Within harmonic transition-state theory on rev-vdW-DF2, the reaction CH2CHC(O)CHCCHC* + O* → CHCHC(O)CHCCHC* + OH* on Ru(0001) (remark: this method missed its lab check on barriers) is found to have a log10 of the forward rate constant in s⁻¹ (200 °C, per site at unit coverages) of -2.3, a log10 of the forward rate constant in s⁻¹ (300 °C, per site at unit coverages) of 0.4, a log10 of the forward rate constant in s⁻¹ (400 °C, per site at unit coverages) of 2.3 and a log10 of the backward rate constant in s⁻¹ (300 °C, per site at unit coverages) of 3.8.